- monoclinic zirconium dioxide, hafnium substituting for zirconium neighboring the oxygen self-interstitial (Hf(Zr)–O(i)), charge -1, spin 1/2, about C1 symmetry, nucleus: Zr with 8 O at 2.06 to 2.37 Å, 2.35 Å from the atom with the most spin: HSE06 (remark: this charge is never the stable one; the isotropic part lacks core polarization) Zr-91 spin-dipolar hyperfine constant A_dip (A∥ = A_iso + 2A_dip) -0.39 MHz
- HZO (HfZrO4) (Pc), silicon substituting for hafnium neighboring tungsten substituting for hafnium (Si(Hf)–W(Hf)), polar orthorhombic phase, Hf and Zr in alternate (001) planes, charge 0, spin 1, about C1 symmetry, nucleus: Zr with 7 O at 2.06 to 2.26 Å, 3.35 Å from the atom with the most spin: HSE06 (remark: hardly checked against measurements for such a metal; the isotropic part lacks core polarization) Zr-91 spin-dipolar hyperfine constant A_dip (A∥ = A_iso + 2A_dip) 0.36 MHz